When a nanosheet of Sb2SeTe2 in R-3m (2-layer slab) is calculated with HSE06 hybrid DFT, the ionization potential is 5.31 eV.
When intermetallic Rh2CoNiAl4 in P4/mmm is calculated with DFT (PBEsol), the electronic density of states near the Fermi level (within about 0.4 eV) is 0.471 states/eV per atom, the spin polarization near E_F is 5.05 % and the largest on-site spin moment is 0.203 Bohr magnetons.
When NbInN2 (niobium indium nitride) in P4/mmm is calculated with DFT (PBEsol), the electronic density of states near the Fermi level (within about 0.4 eV) is 0.448 states/eV per atom.
We ran SevenNet-0 (machine-learned potential) on GeSi2C2Sn in Cm (remark: doubtful: it relaxed to a cell whose proportions differ from the given one's by over 8%) and found that its bulk modulus is 120 GPa.